Simulation summary

Formula, Symmetry, Case, Theory, Conduction band minimum below the vacuum level [eV]
IRhSe, P21/m, "nanosheet, 2 monolayers", SG4, 4.04